Calculated properties

Compound	Symmetry	Case	Functional	Result
ordered ScIn₀.₅Ga₀.₅O₃	P-3m1	neutral gallium-on-scandium antisite (Ga_Sc), 30-atom cell, from the pure elements	SevenNet-l3i5 (machine-learned potential)	formation energy E_f 3.62 eV
ordered AlAs₀.₅Sb₀.₅	R3m	(11-20)-oriented surface, 18.7 Å film	DFT-LDA	calculated minimum direct band gap 0.941 eV